DFT results

According to SCAN, RuWN2 (space group P3m1) has an average DOS within approximately ±0.2 eV of the Fermi level of 0.554 states/eV per atom.